Computed values

| Crystal | Case | Method | Remark | Result |
|---|---|---|---|---|
| reaction Ni(EtCp)2* + O* → Ni(cyclo[C(CHCH3)CHCHCHCH])(EtCp)* + OH* on Ni(111) | - | harmonic transition-state theory on optB88-vdW//rev-vdW-DF2 | the same calculation in rev-vdW-DF2 missed its lab check on barriers; an adsorbate's ring lies on the surface, and has nearly left its metal; the barrier may be too low, as DFT didn't follow the whole path | log10 of the backward rate constant in s⁻¹ (300 °C, per site at unit coverages) -5.9 |
| Si$_{2}$H$_{6}$(ads) → SiH$_{3}$SiH$_{2}$(ads) + H(ads) on acetylacetonate-covered Rh(211) (1.7 ligands/nm²) | 1.78 nm² cell, acac: acetylacetonate | harmonic transition-state theory on rev-vdW-DF2 | this method missed its lab check on clean surfaces' barriers; only an estimate, as no saddle converged | log10 of the backward rate constant in s⁻¹ (300 °C, per site at unit coverages) -20.7; log10 of the reaction probability per collision from the gas (300 °C, if the layer doesn't block it) -16.5 |
| elementary step SiICH$_{2}$CHCH$_{2}$* → CH$_{2}$CHCH$_{2}$* + SiI* on CoSi$_{2}$(110) with mixed Co/Si termination | - | harmonic transition-state theory on rev-vdW-DF2 | this method missed its lab check on barriers | log10 of the backward rate constant in s⁻¹ (300 °C, per site at unit coverages) 4.2 |
| the reaction ScCp3* → ScCp2* + (Cp)* on Sc/Si-terminated ScSi(010) (axes c < a < b) | - | harmonic transition-state theory on RPBE//rev-vdW-DF2 | only an estimate, as no saddle converged | log10 of the backward rate constant in s⁻¹ (300 °C, per site at unit coverages) 3.3; log10 of the reaction probability per collision from the gas (300 °C) -4.2 |
| the reaction Ru(CH3NC(CH3)NCH2)(Me-amd)(CO)2* → Ru(Me-amd)(CO)2* + CH3NC(CH3)NCH2* on Ru(0001) | Me-amd: N,N'-dimethylacetamidinate | harmonic transition-state theory on r2SCAN+rVV10//rev-vdW-DF2 | the same calculation in rev-vdW-DF2 missed its lab check on barriers; a ligand is bound by another atom than usual; the barrier may be far too high, as the path may not begin at the reactant's lowest pose; no saddle, as the path falls straight to the products | log10 of the backward rate constant in s⁻¹ (300 °C, per site at unit coverages) 4.1 |
| reaction H2O* + O* → 2 OH* on Ni-terminated δ-Ni2Si(100) (axes b < a < c) precovered with 15.3 Si per nm² | 1.05 nm² cell | harmonic transition-state theory on optB88-vdW//rev-vdW-DF2 | the same calculation in rev-vdW-DF2 missed its lab check on clean surfaces' barriers | log10 of the backward rate constant in s⁻¹ (300 °C, per site at unit coverages) 9.9 |
| reaction MoO(acac)2(OH)* → MoO2(acac)2* + H* on Mo(321) | acac: acetylacetonate | harmonic transition-state theory on r2SCAN+rVV10//rev-vdW-DF2 | the same calculation in rev-vdW-DF2 missed its lab check on barriers; a lower minimum than the products' lies just after the saddle | log10 of the backward rate constant in s⁻¹ (300 °C, per site at unit coverages) 2.8 |
| Al(CH$_{3}$)$_{3}$* → Al(CH$_{3}$)$_{2}$* + CH$_{3}$* on the (110) face of RhAl, Al/Rh-terminated, with 3.0 PF$_{3}$ nm⁻² preadsorbed | 1.01 nm² cell | harmonic transition-state theory on r2SCAN+rVV10//rev-vdW-DF2 | the same calculation in rev-vdW-DF2 missed its lab check on clean surfaces' barriers | log10 of the backward rate constant in s⁻¹ (300 °C, per site at unit coverages) 7.8; log10 of the reaction probability per collision from the gas (300 °C, if the layer doesn't block it) 0.0 |